PBE gives LiNbPtCd (F-43m) a formation energy of -0.33 eV per atom.
r²SCAN predicts that PdIn<sub>3</sub> (P4/mmm) has a density of 8.53 g/cm³, an energy above competing phases of 134 meV/atom, a cohesive energy of 3.07 eV/atom and a states at Fermi level of 0.36 per eV per atom.
r²SCAN gives FeTe<sub>2</sub> (Pa-3) a magnetic moment of 0.00 μB per atom.
r²SCAN gives Nb<sub>2</sub>InC MAX phase (P6<sub>3</sub>/mmc) a density of 8.21 g/cm³, an energy above competing phases of -59 meV/atom, a cohesive energy of 6.24 eV/atom and a states at Fermi level of 0.42 per eV per atom. Experiment gives Nb2InC (P63/mmc) a density of 8.3 g/cm³ (theoretical density from lattice parameters).